Task: estimate the DFT (PBE) result for YTaO4 [C2/c] (remark: doubtful: it includes the strain energy of another functional's geometry).
Answer: energy relative to the Pmn21 order 54.30 meV/atom

Task: estimate the optB88-vdW result for Fe3Co2Pd [P4/mmm] (remark: doubtful: it includes the strain energy of another functional's geometry).
Answer: formation energy -0.01 eV per atom